Simulation summary

Calculations on ordered Sn0.5Ge0.5 (space group #194) with PET-OMAD-S (machine-learned potential) yield a ΔE relative to P2/c of 46.36 meV/atom.